Simulation summary

Q: What does revPBE give for Al2CuCo2Ir [P-4m2, tetragonal] (remark: not the ground state; doubtful)?
A: The electronic DOS in a window of about ±0.2 eV centered on the Fermi energy is 1.077 states/eV per atom.

Task: estimate the Stillinger-Weber (force field) result for ZnCd2S2Se [I-4m2, tetragonal] (-0.5% (001) biaxial strain).
Answer: strain energy 0.415 meV atom⁻¹ and direction-averaged in-plane stress σ_ip (positive for tension) -0.563 GPa